A neutral Cu monovacancy in PdCuZnAl in P4mm (pure-element reservoirs, 32-atom supercell) was studied in PBEsol, where its formation energy E<sub>f</sub> equals 0.60 eV. A neutral chlorine interstitial in trigonal RbNiInCl₆ in P312 (27-atom cell, from the pure elements) was studied in HSE06 (remark: doubtful: it includes the strain energy of another functional's geometry), where its formation energy E<sub>f</sub> equals 1.40 eV. Within PBEsol, a neutral Al monovacancy (site 5 of 5) in Ti<sub>3</sub>TaCoAl<sub>5</sub> in P4mm (pure-element reservoirs, 40-atom supercell) is found to have a formation energy E<sub>f</sub> of 3.06 eV. A neutral Al monovacancy in AlB<sub>4</sub>N<sub>5</sub> in Imm2 (pure-element reservoirs, 50-atom supercell) was studied in PBEsol, where its formation energy E<sub>f</sub> equals 5.40 eV.